Computed values

| crystal | space group | method | E_f [eV atom⁻¹] |
|---|---|---|---|
| Ca3Ni2Sn3 | Cmcm | r²SCAN | -0.56 |
| barium palladium hydride Ba2PdH4 | Pnma | r²SCAN | -0.63 |
| La6O5N | C2/m | r²SCAN | -2.84 |
| intermetallic CrFe2Pt | P4/mmm | r²SCAN | -0.22 |
| TlBaSCl | R3m | r²SCAN+rVV10 | -1.82 |
| Sc5Ni4Pt | P4/mmm | r²SCAN | -0.63 |
| TlAgNpCl6 | P-31c | r²SCAN+rVV10 | -1.64 |
| Ni3OF5 | P21 | r²SCAN+U | -2.00 |
| intermetallic Ni6ZnGa5 | Cmmm | r²SCAN | -0.36 |
| intermetallic BaAg5 | F-43m | r²SCAN | -0.10 |
| barium palladium zinc germanide Ba2Pd3ZnGe4 | P-4m2 | r²SCAN | -0.61 |
| Hf3Ga4 | Cmcm | r²SCAN | -0.52 |
| intermetallic MnIr2Al8 | Immm | r²SCAN | -0.58 |
| LiPr(CO3)2 | C2/c | r²SCAN | -2.31 |
| intermetallic FeNi2 | Cmcm | r²SCAN | 0.02 |
| Ba3FeIr2O9 | P63/mmc | r²SCAN+U | -2.07 |